Simulation summary

Formula, Symmetry, Functional, Remark, Formation energy [eV/atom]
orthorhombic V-W-Rh-Au compound VWRhAu, "Pmmm, no. 47", MACE-MPA-0 (machine-learned potential), -, 0.0
monoclinic potassium titanium oxide K2Ti2O5, "C2/m, no. 12", DFT-PBEsol, -, -2.7
hexagonal vanadium silver aluminum carbide V4AgAlC2, "P-6m2, no. 187", optB86b-vdW, -, -0.4
cubic scandium palladium arsenide ScPdAs, "F-43m, no. 216", DFT-PBEsol, -, -1.1
trigonal PdTeSe, "P3m1, no. 156", DFT-HSE06, doubtful: it includes the strain energy of another functional's geometry, -0.4
trigonal RbGaPH, "P3m1, no. 156", DFT-PBEsol, -, -0.4
rhombohedral Cs-K-Li-Bi compound CsKLiBi, "R3m, no. 160", DFT-HSE06, -, -0.4
rhombohedral sodium silver chloride Na4AgCl5, "R-3m, no. 166", r2SCAN+D3(BJ)-ATM, -, -1.9
hexagonal cesium potassium lanthanum oxide CsKLa2O4, "P-6m2, no. 187", MS-PBEl, -, -2.6
InAl2GaO6, Cm, DFT-r2SCAN, -, -2.6
orthorhombic iron boride FeB4, "Pnnm, no. 58", revTPSS, doubtful: it includes the strain energy of another functional's geometry, -0.2
trigonal Pt-Ag-Cu compound Pt3Ag2Cu, "P-3m1, no. 164", DFT (LDA), doubtful: it includes the strain energy of another functional's geometry, -0.1